Simulation summary

MgCu5Al2 (P4/mmm) / DFT (r2SCAN) / mean Bader basin volume (Mg): 5.1 Å³ / mean Bader basin volume (Cu): 15.9 Å³ / mean Bader basin volume (Al): 9.4 Å³
NaCuCl2 (No. 62) / DFT (r2SCAN) / mean Bader basin volume (Na): 9.2 Å³ / mean Bader basin volume (Cu): 18.8 Å³ / mean Bader basin volume (Cl): 31.5 Å³
Rb3NaCr2O8 (No. 164) / DFT (r2SCAN) / mean Bader basin volume (Rb): 24.9 Å³ / mean Bader basin volume (Na): 8.4 Å³ / mean Bader basin volume (Cr): 7.1 Å³ / mean Bader basin volume (O): 17.6 Å³
La2MgPt2Al3 (No. 8) / DFT (r2SCAN) / mean Bader basin volume (La): 24.1 Å³ / mean Bader basin volume (Mg): 8.7 Å³ / mean Bader basin volume (Pt): 37.1 Å³ / mean Bader basin volume (Al): 14.4 Å³
Cs4AuSF (No. 107) / r2SCAN+rVV10 / mean Bader basin volume (Cs): 37.9 Å³ / mean Bader basin volume (Au): 50.3 Å³ / mean Bader basin volume (S): 46.0 Å³ / mean Bader basin volume (F): 15.9 Å³
Na2Mg2O3 (No. 14) / DFT (r2SCAN) / mean Bader basin volume (Na): 9.0 Å³ / mean Bader basin volume (Mg): 5.1 Å³ / mean Bader basin volume (O): 20.6 Å³
CaLaCu2 (No. 11) / DFT (r2SCAN) / mean Bader basin volume (Ca): 16.1 Å³ / mean Bader basin volume (La): 27.3 Å³ / mean Bader basin volume (Cu): 27.2 Å³
Ag3ClF5 (C2/m) / DFT (r2SCAN) / mean Bader basin volume (Ag): 15.7 Å³ / mean Bader basin volume (Cl): 24.5 Å³ / mean Bader basin volume (F): 14.4 Å³
Li6PaO6 (No. 166) / DFT (r2SCAN) / mean Bader basin volume (Li): 3.1 Å³ / mean Bader basin volume (Pa): 15.9 Å³ / mean Bader basin volume (O): 18.8 Å³
MgIrGa (No. 107) / DFT (r2SCAN) / mean Bader basin volume (Mg): 5.2 Å³ / mean Bader basin volume (Ir): 24.6 Å³ / mean Bader basin volume (Ga): 15.6 Å³
C7H7NO2S (No. 14) / r2SCAN+rVV10 / mean Bader basin volume (C): 10.5 Å³ / mean Bader basin volume (H): 5.9 Å³ / mean Bader basin volume (O): 16.2 Å³ / mean Bader basin volume (N): 7.0 Å³ / mean Bader basin volume (S): 24.0 Å³
YSn2 (No. 63) / DFT (r2SCAN) / mean Bader basin volume (Y): 17.2 Å³ / mean Bader basin volume (Sn): 31.0 Å³
Cs2NaInAt6 (No. 225) / r2SCAN+rVV10 / mean Bader basin volume (Cs): 44.7 Å³ / mean Bader basin volume (Na): 9.8 Å³ / mean Bader basin volume (In): 18.8 Å³ / mean Bader basin volume (At): 57.7 Å³
MgAg4Bi (No. 216) / DFT (r2SCAN) / mean Bader basin volume (Mg): 8.5 Å³ / mean Bader basin volume (Ag): 20.9 Å³ / mean Bader basin volume (Bi): 30.6 Å³
ZrCuInGa (No. 47) / DFT (r2SCAN) / mean Bader basin volume (Zr): 15.2 Å³ / mean Bader basin volume (Cu): 16.3 Å³ / mean Bader basin volume (In): 20.3 Å³ / mean Bader basin volume (Ga): 18.9 Å³
Sr2PtAs3 (Fmmm) / r2SCAN+rVV10 / mean Bader basin volume (Sr): 19.0 Å³ / mean Bader basin volume (Pt): 28.2 Å³ / mean Bader basin volume (As): 26.9 Å³
Ba4PdP (C2/m) / r2SCAN+rVV10 / mean Bader basin volume (Ba): 49.5 Å³ / mean Bader basin volume (Pd): 45.1 Å³ / mean Bader basin volume (P): 43.2 Å³
Y2(SeO3)3 (P63/m) / DFT (r2SCAN) / mean Bader basin volume (Y): 13.1 Å³ / mean Bader basin volume (Se): 19.4 Å³ / mean Bader basin volume (O): 18.3 Å³
Fe4Co8AlSi3 (No. 166) / DFT (r2SCAN) / mean Bader basin volume (Fe): 10.1 Å³ / mean Bader basin volume (Co): 12.0 Å³ / mean Bader basin volume (Al): 5.2 Å³ / mean Bader basin volume (Si): 11.9 Å³
PdCr2Se4 (No. 227) / DFT (r2SCAN) / mean Bader basin volume (Pd): 21.7 Å³ / mean Bader basin volume (Cr): 10.7 Å³ / mean Bader basin volume (Se): 25.5 Å³
CeCu4Al (Cmmm) / DFT (r2SCAN) / mean Bader basin volume (Ce): 20.3 Å³ / mean Bader basin volume (Cu): 15.8 Å³ / mean Bader basin volume (Al): 10.8 Å³
Na4Mn2(P2O7)F6 (No. 13) / r2SCAN+U / mean Bader basin volume (Na): 8.6 Å³ / mean Bader basin volume (Mn): 7.7 Å³ / mean Bader basin volume (P): 2.8 Å³ / mean Bader basin volume (O): 15.5 Å³ / mean Bader basin volume (F): 15.2 Å³
Ti15NbO32 (No. 115) / r2SCAN+U / mean Bader basin volume (Ti): 6.9 Å³ / mean Bader basin volume (Nb): 9.1 Å³ / mean Bader basin volume (O): 13.8 Å³
Ca2In5Sn (No. 55) / DFT (r2SCAN) / mean Bader basin volume (Ca): 14.5 Å³ / mean Bader basin volume (In): 29.1 Å³ / mean Bader basin volume (Sn): 32.8 Å³
ordered RaSe0.8S0.2 (No. 71) / r2SCAN+rVV10 / mean Bader basin volume (Ra): 33.2 Å³ / mean Bader basin volume (Se): 44.9 Å³ / mean Bader basin volume (S): 40.7 Å³
Ca3YAl8 (No. 156) / DFT (r2SCAN) / mean Bader basin volume (Ca): 14.4 Å³ / mean Bader basin volume (Y): 17.9 Å³ / mean Bader basin volume (Al): 23.8 Å³
C22H28Br2N4O2PdS2 (P-1) / r2SCAN+rVV10 / mean Bader basin volume (Br): 36.3 Å³
CsAuSe2 (No. 127) / r2SCAN+rVV10 / mean Bader basin volume (Cs): 34.7 Å³ / mean Bader basin volume (Au): 26.1 Å³ / mean Bader basin volume (Se): 32.8 Å³
Ca2AuGa4Al3 (No. 115) / DFT (r2SCAN) / mean Bader basin volume (Ca): 14.6 Å³ / mean Bader basin volume (Au): 27.1 Å³ / mean Bader basin volume (Ga): 25.9 Å³ / mean Bader basin volume (Al): 13.1 Å³
Mg4In2Bi (No. 122) / DFT (r2SCAN) / mean Bader basin volume (Mg): 8.9 Å³ / mean Bader basin volume (In): 45.2 Å³ / mean Bader basin volume (Bi): 49.5 Å³
La2Mg4IrPt (Amm2) / DFT (r2SCAN) / mean Bader basin volume (La): 25.8 Å³ / mean Bader basin volume (Mg): 11.9 Å³ / mean Bader basin volume (Ir): 44.4 Å³ / mean Bader basin volume (Pt): 42.2 Å³
YCu2Sn (No. 194) / DFT (r2SCAN) / mean Bader basin volume (Y): 15.3 Å³ / mean Bader basin volume (Cu): 16.9 Å³ / mean Bader basin volume (Sn): 25.1 Å³